DFT results

Calculations on MgPt2Ni [P4/mmm] (FM) with HSEsol yield a net magnetic moment μ of 0.37 μB per atom.

Calculations on Mo3TiS7Te [Pm] with r²SCAN+D3(BJ) yield an E_form of -1.00 eV atom⁻¹.